Relaxed structures from a DFT study of these cases, among others:
- the reaction 1/2 Cl2(g) → Cl(surface) on initially bare ZrN(100), after adsorbing 1.2 Cl per nm²
- the reaction Cl(g) → Cl(surface) on initially bare ZrN(100), after adsorbing 1.2 Cl per nm²
- the reaction HCl(g) → Cl(surface) + 1/2 H2(g) on initially bare ZrN(100), after adsorbing 1.2 Cl per nm²
- the removal of one surface atom as ZrCl(g) on initially bare ZrN(100), after adsorbing 1.2 Cl per nm²
- the removal of one surface atom as Zr(g) on bare ZrN(100)
- the reaction 1/2 Cl2(g) → Cl(surface) on initially bare ZrN(100), after adsorbing 2.4 Cl per nm²
- the reaction Cl(g) → Cl(surface) on initially bare ZrN(100), after adsorbing 2.4 Cl per nm²
- the reaction HCl(g) → Cl(surface) + 1/2 H2(g) on initially bare ZrN(100), after adsorbing 2.4 Cl per nm²

They can include metastable forms and reference structures, such as a clean host or a free molecule. Learned potentials proposed many of the starting structures, and made any amorphous part.

The surface at one coverage (1 Cl, 32 N and 32 Zr atoms), relaxed in r2SCAN+rVV10 with the first 32 atoms held:
65
Lattice="9.1544 0 0 0 9.1544 0 0 0 26" pbc="T T F"
N 0 0 2
Zr 2.289 0 2
N 4.577 0 2
Zr 6.866 0 2
Zr 0 2.289 2
N 2.289 2.289 2
Zr 4.577 2.289 2
N 6.866 2.289 2
N 0 4.577 2
Zr 2.289 4.577 2
N 4.577 4.577 2
Zr 6.866 4.577 2
Zr 0 6.866 2
N 2.289 6.866 2
Zr 4.577 6.866 2
N 6.866 6.866 2
Zr 0 0 4.289
N 2.289 0 4.289
Zr 4.577 0 4.289
N 6.866 0 4.289
N 0 2.289 4.289
Zr 2.289 2.289 4.289
N 4.577 2.289 4.289
Zr 6.866 2.289 4.289
Zr 0 4.577 4.289
N 2.289 4.577 4.289
Zr 4.577 4.577 4.289
N 6.866 4.577 4.289
N 0 6.866 4.289
Zr 2.289 6.866 4.289
N 4.577 6.866 4.289
Zr 6.866 6.866 4.289
N 0.003 0.003 6.613
Zr 2.289 0.021 6.563
N 4.574 0.003 6.612
Zr 6.866 0 6.576
Zr 0.021 2.288 6.563
N 2.289 2.289 6.648
Zr 4.557 2.288 6.563
N 6.866 2.289 6.62
N 0.003 4.575 6.614
Zr 2.289 4.557 6.563
N 4.575 4.574 6.613
Zr 6.865 4.577 6.575
Zr 0 6.866 6.575
N 2.288 6.866 6.62
Zr 4.577 6.866 6.576
N 6.866 6.866 6.601
Zr 6.865 2.288 8.771
Zr 4.581 4.581 8.775
Zr 9.151 4.58 8.775
Zr 2.289 6.867 8.771
Zr 6.865 6.866 8.772
Zr 4.582 9.15 8.775
Zr 9.15 9.151 8.775
N 6.866 0.006 8.917
N 4.585 2.289 8.852
N 9.146 2.289 8.852
N 2.288 4.585 8.852
N 6.866 4.572 8.915
N 0.006 6.865 8.915
N 4.571 6.866 8.917
N 2.288 9.146 8.852
Zr 2.289 2.288 8.98
Cl 2.29 2.287 11.464

A gas (1 Cl and 1 Zr atoms, net moment 3 μB), relaxed in r2SCAN+rVV10:
2
pbc="F F F"
Zr 0.051 0.031 -1.173
Cl -0.051 -0.031 1.173

The surface at one coverage (2 Cl, 32 N and 32 Zr atoms), relaxed in r2SCAN+rVV10 with the first 32 atoms held:
66
Lattice="9.1544 0 0 0 9.1544 0 0 0 26" pbc="T T F"
N 0 0 2
Zr 2.289 0 2
N 4.577 0 2
Zr 6.866 0 2
Zr 0 2.289 2
N 2.289 2.289 2
Zr 4.577 2.289 2
N 6.866 2.289 2
N 0 4.577 2
Zr 2.289 4.577 2
N 4.577 4.577 2
Zr 6.866 4.577 2
Zr 0 6.866 2
N 2.289 6.866 2
Zr 4.577 6.866 2
N 6.866 6.866 2
Zr 0 0 4.289
N 2.289 0 4.289
Zr 4.577 0 4.289
N 6.866 0 4.289
N 0 2.289 4.289
Zr 2.289 2.289 4.289
N 4.577 2.289 4.289
Zr 6.866 2.289 4.289
Zr 0 4.577 4.289
N 2.289 4.577 4.289
Zr 4.577 4.577 4.289
N 6.866 4.577 4.289
N 0 6.866 4.289
Zr 2.289 6.866 4.289
N 4.577 6.866 4.289
Zr 6.866 6.866 4.289
N 0 0 6.623
N 4.577 0 6.623
Zr 6.866 0.019 6.564
N 2.289 2.289 6.636
Zr 4.596 2.288 6.564
N 6.866 2.289 6.647
Zr 9.135 2.289 6.564
N 0 4.577 6.623
Zr 2.288 4.596 6.564
N 4.577 4.577 6.623
Zr 6.866 4.558 6.564
Zr 0.019 6.866 6.564
N 2.288 6.866 6.647
Zr 4.558 6.866 6.564
N 6.866 6.866 6.636
Zr 2.289 9.135 6.564
Zr 0 0 8.781
Zr 4.577 0 8.781
Zr 2.289 2.289 8.772
Zr 0 4.577 8.781
Zr 4.577 4.577 8.781
Zr 6.866 6.866 8.772
N 2.288 0.013 8.854
N 0.013 2.289 8.854
N 4.564 2.289 8.854
N 2.288 4.564 8.854
N 6.866 4.59 8.854
N 4.59 6.866 8.854
N 9.141 6.866 8.854
N 6.866 9.141 8.854
Zr 6.866 2.288 8.994
Zr 2.288 6.866 8.994
Cl 6.866 2.287 11.445
Cl 2.288 6.865 11.445

The surface at one coverage (4 Cl, 32 N and 32 Zr atoms), relaxed in r2SCAN+rVV10 with the first 32 atoms held:
68
Lattice="9.1544 0 0 0 9.1544 0 0 0 26" pbc="T T F"
N 0 0 2
Zr 2.289 0 2
N 4.577 0 2
Zr 6.866 0 2
Zr 0 2.289 2
N 2.289 2.289 2
Zr 4.577 2.289 2
N 6.866 2.289 2
N 0 4.577 2
Zr 2.289 4.577 2
N 4.577 4.577 2
Zr 6.866 4.577 2
Zr 0 6.866 2
N 2.289 6.866 2
Zr 4.577 6.866 2
N 6.866 6.866 2
Zr 0 0 4.289
N 2.289 0 4.289
Zr 4.577 0 4.289
N 6.866 0 4.289
N 0 2.289 4.289
Zr 2.289 2.289 4.289
N 4.577 2.289 4.289
Zr 6.866 2.289 4.289
Zr 0 4.577 4.289
N 2.289 4.577 4.289
Zr 4.577 4.577 4.289
N 6.866 4.577 4.289
N 0 6.866 4.289
Zr 2.289 6.866 4.289
N 4.577 6.866 4.289
Zr 6.866 6.866 4.289
Zr 2.288 0 6.559
Zr 6.866 0 6.559
Zr 0 2.289 6.559
N 2.289 2.289 6.642
Zr 4.577 2.289 6.559
N 6.866 2.289 6.642
Zr 2.288 4.577 6.559
Zr 6.866 4.577 6.559
Zr 0 6.866 6.559
N 2.289 6.866 6.642
Zr 4.577 6.866 6.559
N 6.866 6.866 6.642
N 0 0 6.658
N 4.577 0 6.658
N 0 4.577 6.658
N 4.577 4.577 6.658
N 2.288 0 8.807
N 6.866 0 8.807
N 0 2.289 8.807
Zr 2.288 2.288 8.791
N 4.577 2.288 8.807
Zr 6.866 2.289 8.791
N 2.288 4.577 8.807
N 6.866 4.577 8.807
N 0 6.866 8.807
Zr 2.288 6.866 8.791
N 4.577 6.866 8.807
Zr 6.866 6.865 8.791
Zr 0 0 9.03
Zr 4.578 0 9.03
Zr 0.001 4.577 9.03
Zr 4.577 4.577 9.03
Cl 4.577 0 11.421
Cl 9.153 0 11.421
Cl 4.577 4.577 11.421
Cl 9.153 4.577 11.421

The surface at one coverage (6 Cl, 32 N and 32 Zr atoms), relaxed in r2SCAN+rVV10 with the first 32 atoms held:
70
Lattice="9.1544 0 0 0 9.1544 0 0 0 26" pbc="T T F"
N 0 0 2
Zr 2.289 0 2
N 4.577 0 2
Zr 6.866 0 2
Zr 0 2.289 2
N 2.289 2.289 2
Zr 4.577 2.289 2
N 6.866 2.289 2
N 0 4.577 2
Zr 2.289 4.577 2
N 4.577 4.577 2
Zr 6.866 4.577 2
Zr 0 6.866 2
N 2.289 6.866 2
Zr 4.577 6.866 2
N 6.866 6.866 2
Zr 0 0 4.289
N 2.289 0 4.289
Zr 4.577 0 4.289
N 6.866 0 4.289
N 0 2.289 4.289
Zr 2.289 2.289 4.289
N 4.577 2.289 4.289
Zr 6.866 2.289 4.289
Zr 0 4.577 4.289
N 2.289 4.577 4.289
Zr 4.577 4.577 4.289
N 6.866 4.577 4.289
N 0 6.866 4.289
Zr 2.289 6.866 4.289
N 4.577 6.866 4.289
Zr 6.866 6.866 4.289
Zr 0.034 2.29 6.554
Zr 4.571 2.276 6.56
Zr 2.291 4.576 6.564
Zr 6.867 4.611 6.554
Zr 4.555 6.873 6.567
Zr 9.153 6.869 6.564
Zr 2.296 9.132 6.567
Zr 6.853 9.148 6.56
N 9.152 0.001 6.657
N 2.304 2.277 6.718
N 6.88 2.302 6.688
N 0.004 4.582 6.667
N 4.578 4.575 6.657
N 2.276 6.853 6.654
N 6.854 6.881 6.718
N 4.575 9.152 6.712
N 6.872 0.071 8.724
N 4.648 2.295 8.724
N 4.524 6.835 8.73
N 2.257 9.101 8.73
N 0.038 2.299 8.752
Zr 6.878 2.301 8.822
N 2.296 4.536 8.81
N 6.876 4.616 8.752
N 9.113 6.873 8.81
Zr 9.152 0.011 9.019
Zr 2.321 2.253 8.968
Zr 4.588 4.574 9.019
Zr 9.148 4.571 9.026
Zr 2.283 6.86 9.021
Zr 6.83 6.898 8.968
Zr 4.575 9.153 9.166
Cl 3.359 1.252 11.142
Cl 5.829 7.936 11.142
Cl 8.943 0.389 11.356
Cl 8.89 4.312 11.379
Cl 4.968 4.366 11.356
Cl 2.354 6.93 11.374

The surface at one coverage (8 Cl, 32 N and 32 Zr atoms), relaxed in r2SCAN+rVV10 with the first 32 atoms held:
72
Lattice="9.1544 0 0 0 9.1544 0 0 0 26" pbc="T T F"
N 0 0 2
Zr 2.289 0 2
N 4.577 0 2
Zr 6.866 0 2
Zr 0 2.289 2
N 2.289 2.289 2
Zr 4.577 2.289 2
N 6.866 2.289 2
N 0 4.577 2
Zr 2.289 4.577 2
N 4.577 4.577 2
Zr 6.866 4.577 2
Zr 0 6.866 2
N 2.289 6.866 2
Zr 4.577 6.866 2
N 6.866 6.866 2
Zr 0 0 4.289
N 2.289 0 4.289
Zr 4.577 0 4.289
N 6.866 0 4.289
N 0 2.289 4.289
Zr 2.289 2.289 4.289
N 4.577 2.289 4.289
Zr 6.866 2.289 4.289
Zr 0 4.577 4.289
N 2.289 4.577 4.289
Zr 4.577 4.577 4.289
N 6.866 4.577 4.289
N 0 6.866 4.289
Zr 2.289 6.866 4.289
N 4.577 6.866 4.289
Zr 6.866 6.866 4.289
N 4.577 0 6.641
Zr 6.877 0.011 6.583
N 2.289 2.289 6.641
Zr 4.589 2.3 6.583
Zr 9.143 2.277 6.583
N 0 4.577 6.641
Zr 2.3 4.589 6.583
Zr 6.854 4.566 6.583
Zr 0.011 6.877 6.583
Zr 4.566 6.854 6.583
N 6.866 6.866 6.641
Zr 2.277 9.143 6.583
N 0 0 6.697
N 6.866 2.289 6.697
N 4.577 4.577 6.697
N 2.289 6.866 6.697
N 2.301 0.013 8.74
N 0.013 2.301 8.74
N 4.564 2.276 8.74
N 2.276 4.564 8.74
N 6.879 4.59 8.74
N 4.59 6.878 8.74
N 9.142 6.853 8.74
N 6.853 9.141 8.74
Zr 4.577 0 9.009
Zr 2.289 2.288 9.009
Zr 0 4.577 9.009
Zr 6.866 6.866 9.009
Zr 0 0 9.211
Zr 6.866 2.289 9.211
Zr 4.577 4.577 9.211
Zr 2.288 6.866 9.211
Cl 8.01 1.145 11.208
Cl 5.722 3.435 11.208
Cl 3.433 5.722 11.208
Cl 1.145 8.012 11.208
Cl 4.577 0 11.351
Cl 2.288 2.289 11.351
Cl 0 4.577 11.351
Cl 6.866 6.866 11.351

The surface at one coverage (12 Cl, 32 N and 32 Zr atoms), relaxed in r2SCAN+rVV10 with the first 32 atoms held:
76
Lattice="9.1544 0 0 0 9.1544 0 0 0 26" pbc="T T F"
N 0 0 2
Zr 2.289 0 2
N 4.577 0 2
Zr 6.866 0 2
Zr 0 2.289 2
N 2.289 2.289 2
Zr 4.577 2.289 2
N 6.866 2.289 2
N 0 4.577 2
Zr 2.289 4.577 2
N 4.577 4.577 2
Zr 6.866 4.577 2
Zr 0 6.866 2
N 2.289 6.866 2
Zr 4.577 6.866 2
N 6.866 6.866 2
Zr 0 0 4.289
N 2.289 0 4.289
Zr 4.577 0 4.289
N 6.866 0 4.289
N 0 2.289 4.289
Zr 2.289 2.289 4.289
N 4.577 2.289 4.289
Zr 6.866 2.289 4.289
Zr 0 4.577 4.289
N 2.289 4.577 4.289
Zr 4.577 4.577 4.289
N 6.866 4.577 4.289
N 0 6.866 4.289
Zr 2.289 6.866 4.289
N 4.577 6.866 4.289
Zr 6.866 6.866 4.289
N 6.859 6.873 6.507
N 4.58 9.147 6.515
N 6.858 2.279 6.597
Zr 9.121 2.257 6.608
Zr 2.324 4.599 6.614
N 4.592 4.589 6.62
Zr 6.84 4.595 6.617
Zr 9.123 6.898 6.622
Zr 2.308 9.135 6.649
N 9.141 9.146 6.608
N 2.294 2.281 6.676
Zr 4.608 2.267 6.656
N 9.15 4.589 6.661
N 2.306 6.878 6.669
Zr 6.836 9.135 6.731
Zr 4.619 6.89 6.765
N 7.083 0.234 8.693
N 4.529 2.503 8.726
N 6.902 4.371 8.714
N 4.353 6.611 8.737
N 0.177 6.835 8.724
N 2.048 0.008 8.758
N 0.043 2.382 8.751
N 2.194 4.513 8.772
Zr 2.323 2.257 8.892
Zr 9.108 4.636 8.868
Zr 2.358 6.959 9.082
Zr 6.834 2.206 9.241
Zr 4.772 4.611 9.206
Zr 9.034 8.991 9.23
Cl 6.917 7.131 11.13
Cl 8.151 1.231 11.256
Cl 5.8 3.408 11.297
Cl 3.404 5.572 11.415
Cl 1.145 7.952 11.417
Cl 2.525 2.103 11.499
Cl 0.07 4.61 11.533
Zr 8.398 6.794 12.957
Zr 2.173 3.953 13.138
Cl 7.158 5.3 14.229
Cl 1.46 6.12 14.187
Cl 8.19 8.689 14.27
Cl 0.658 2.705 14.376
Cl 4.071 3.679 14.42

A gas (3 Cl and 1 Zr atoms, net moment 1 μB), relaxed in r2SCAN+rVV10:
4
pbc="F F F"
Zr -0.001 0 -0.003
Cl 2.331 0.002 -0.01
Cl -1.166 2.021 -0.003
Cl -1.164 -2.022 0.016

The surface at one coverage (16 Cl, 32 N and 32 Zr atoms), relaxed in r2SCAN+rVV10 with the first 32 atoms held:
80
Lattice="9.1544 0 0 0 9.1544 0 0 0 26" pbc="T T F"
N 0 0 2
Zr 2.289 0 2
N 4.577 0 2
Zr 6.866 0 2
Zr 0 2.289 2
N 2.289 2.289 2
Zr 4.577 2.289 2
N 6.866 2.289 2
N 0 4.577 2
Zr 2.289 4.577 2
N 4.577 4.577 2
Zr 6.866 4.577 2
Zr 0 6.866 2
N 2.289 6.866 2
Zr 4.577 6.866 2
N 6.866 6.866 2
Zr 0 0 4.289
N 2.289 0 4.289
Zr 4.577 0 4.289
N 6.866 0 4.289
N 0 2.289 4.289
Zr 2.289 2.289 4.289
N 4.577 2.289 4.289
Zr 6.866 2.289 4.289
Zr 0 4.577 4.289
N 2.289 4.577 4.289
Zr 4.577 4.577 4.289
N 6.866 4.577 4.289
N 0 6.866 4.289
Zr 2.289 6.866 4.289
N 4.577 6.866 4.289
Zr 6.866 6.866 4.289
Cl 4.018 0.478 7.037
Cl 7.348 1.726 7.037
Cl 1.729 2.767 7.037
Cl 5.059 4.014 7.037
Cl 8.595 5.055 7.037
Cl 2.77 6.303 7.037
Cl 6.306 7.344 7.037
Cl 0.482 8.592 7.037
Zr 5.771 0.05 9.053
Zr 0.053 1.191 9.053
Zr 3.483 2.339 9.053
Zr 6.919 3.479 9.053
Zr 1.194 4.627 9.053
Zr 4.631 5.768 9.053
Zr 8.06 6.916 9.053
Zr 2.342 8.056 9.054
N 2.035 0.879 9.455
N 5.46 2.031 9.456
N 8.9 3.167 9.456
N 3.171 4.32 9.456
N 6.612 5.456 9.455
N 0.882 6.608 9.456
N 4.323 7.745 9.456
N 7.748 8.897 9.456
N 5.72 0.001 11.232
N 0.004 1.14 11.232
N 3.432 2.289 11.232
N 6.87 3.428 11.232
N 1.143 4.578 11.232
N 4.582 5.717 11.232
N 8.009 6.866 11.232
N 2.293 8.005 11.232
Zr 1.982 0.831 11.715
Zr 5.411 1.979 11.715
Zr 8.848 3.119 11.715
Zr 3.123 4.268 11.715
Zr 6.56 5.408 11.715
Zr 0.834 6.556 11.715
Zr 4.271 7.696 11.715
Zr 7.7 8.845 11.715
Cl 3.792 0.356 13.588
Cl 7.225 1.5 13.588
Cl 1.503 2.644 13.588
Cl 4.937 3.788 13.588
Cl 8.369 4.933 13.588
Cl 2.648 6.077 13.588
Cl 6.08 7.221 13.588
Cl 0.359 8.365 13.588
